Computed values

1. Ru_Al in Al$_3$Sc(111) (top surface layer, Al/Sc-terminated), structural relaxation displaces ruthenium from the site: rev-vdW-DF2 (remark: this method missed its lab check on pure metals) reaction energy ΔE for host + Ru(s) → Ru-substituted host + Al(s) 0.36 eV, segregation energy relative to the equivalent site 4.9 Å below the surface (negative if this site is favored) 0.44 eV
2. silver incorporated at one Si lattice site 1.9 Å beneath the TaSi$_2$(10$\bar{1}$2) surface (Si-terminated): r2SCAN+rVV10 on rescaled rev-vdW-DF2 geometries (remark: the same calculation in rev-vdW-DF2 missed its lab check on pure metals) reaction energy ΔE for host + Ag(s) → Ag-substituted host + Si(s) 2.67 eV, segregation energy relative to the equivalent site 4.2 Å below the surface (negative if this site is favored) 0.16 eV
3. S_Al in RuAl(100) (Al-terminated, top-plane site): RPBE on rescaled rev-vdW-DF2 geometries (remark: the same calculation in rev-vdW-DF2 missed its lab check on pure metals) substitution energy of S for Al (S referenced to gas-phase H$_2$S minus H$_2$, Al to solid Al) 0.38 eV, segregation energy relative to the equivalent site 5.8 Å below the surface (negative if this site is favored) -1.62 eV
4. Ta_Ni substitutional defect 3.8 Å beneath the Ni-terminated (100) surface of δ-Ni$_2$Si, lattice parameters b < a < c: r2SCAN+rVV10 on rescaled rev-vdW-DF2 geometries (remark: the same calculation in rev-vdW-DF2 missed its lab check on pure metals; the clean slab may be magnetic; a whole plane shifted sideways, so it may depend on the slab's size) energy to replace one nickel atom with tantalum, using solid tantalum and ferromagnetic solid nickel as reservoirs 1.52 eV
5. Mg_Si in PtSi(011) (Si-terminated, top-plane site), lattice parameters b < a < c: r2SCAN+rVV10 on rescaled rev-vdW-DF2 geometries (remark: the same calculation in rev-vdW-DF2 missed its lab check on pure metals) reaction energy ΔE for host + Mg(s) → Mg-substituted host + Si(s) -0.92 eV, segregation energy relative to the equivalent site 5.1 Å below the surface (negative if this site is favored) -0.38 eV
6. I in place of one N atom in the top plane of the TiN(100) surface, structural relaxation displaces iodine from the site: rev-vdW-DF2 (remark: this method missed its lab check on pure metals; run without spin, though it may be magnetic) substitution energy (I taken from gaseous HI minus ½ H2, N returned to gaseous NH3 minus 3/2 H2) -0.55 eV
7. Ir substituting for one Cu atom at a depth of 2.1 Å in Cu(111): RPBE on rescaled rev-vdW-DF2 geometries (remark: the same calculation in rev-vdW-DF2 missed its lab check on pure metals) reaction energy ΔE for host + Ir(s) → Ir-substituted host + Cu(s) 0.37 eV, segregation energy relative to the equivalent site 4.1 Å below the surface (negative if this site is favored) 0.18 eV
8. nickel incorporated at one Al lattice site 4.0 Å beneath the Al$_3$Ti(110) surface (Al-terminated), structural relaxation displaces nickel from the site: rev-vdW-DF2 (remark: this method missed its lab check on pure metals) substitutional defect formation energy E$_f$ (μ_Ni from ferromagnetic bulk Ni, μ_Al from bulk Al) 0.93 eV
9. (111) face of rhodium with one molybdenum atom incorporated substitutionally in its first atomic layer: r2SCAN+rVV10 on rescaled rev-vdW-DF2 geometries (remark: the same calculation in rev-vdW-DF2 missed its lab check on pure metals; the slab may have a lower magnetic state) reaction energy ΔE for host + Mo(s) → Mo-substituted host + Rh(s) -0.65 eV, segregation energy relative to the equivalent site 4.3 Å below the surface (negative if this site is favored) 0.38 eV
10. B_Al in NiAl(110) (top surface layer, Al/Ni-terminated): rev-vdW-DF2 (remark: this method missed its lab check on pure metals) substitution energy E$_{sub}$ with BH$_3$ gas minus 3/2 H$_2$ as the B reservoir and solid Al as the Al reservoir 1.08 eV, segregation energy relative to the equivalent site 4.2 Å below the surface (negative if this site is favored) 0.05 eV
11. Sn_Ir in the first atomic plane of stepped Ir(211): BEEF-vdW on rescaled rev-vdW-DF2 geometries (remark: the same calculation in rev-vdW-DF2 missed its lab check on pure metals) substitutional energy of Sn at the Ir site (reference states: crystalline α-Sn and Ir) -2.21 eV, segregation energy relative to the equivalent site 4.6 Å below the surface (negative if this site is favored) -2.96 eV
12. chlorine incorporated at one Si lattice site 0.4 Å beneath the NbSi$_2$(10$\bar{1}$2) surface (Si-terminated), structural relaxation displaces chlorine from the site: rev-vdW-DF2 (remark: this method missed its lab check on pure metals) ΔE for host + HCl(g) → host with Cl replacing one Si + ½ H$_2$(g) + Si(s) -1.12 eV, segregation energy relative to the equivalent site 4.1 Å below the surface (negative if this site is favored) -3.75 eV
13. Ag_Ta in a-Ru$_{37}$Ta$_{37}$N$_{26}$, averaged over the different sites: r²SCAN (remark: not checked against measurements; a learned potential made the glass; only 2 sites gave a value) substitution energy relative to bulk Ag and bulk Ta 3.04 eV
14. Zn_Al in IrAl(110) (top surface layer, Al/Ir-terminated): rev-vdW-DF2 (remark: this method missed its lab check on pure metals) reaction energy ΔE for host + Zn(s) → Zn-substituted host + Al(s) 1.14 eV, segregation energy relative to the equivalent site 4.4 Å below the surface (negative if this site is favored) -0.21 eV
15. Ti in place of one Co atom 0.7 Å below the Si-terminated CoSi2(111) surface: RPBE on rescaled rev-vdW-DF2 geometries (remark: the same calculation in rev-vdW-DF2 missed its lab check on pure metals; the thin clean slab is slightly more stable with its upper planes slid) energy to replace one cobalt atom with titanium, using solid titanium and ferromagnetic solid cobalt as reservoirs 0.89 eV
16. S_Al in RhAl(110) (top surface layer, Al/Rh-terminated), structural relaxation displaces sulfur from the site: BEEF-vdW on rescaled rev-vdW-DF2 geometries (remark: the same calculation in rev-vdW-DF2 missed its lab check on pure metals) substitution energy of S for Al (S referenced to gas-phase H$_2$S minus H$_2$, Al to solid Al) 0.95 eV, segregation energy relative to the equivalent site 4.3 Å below the surface (negative if this site is favored) -2.98 eV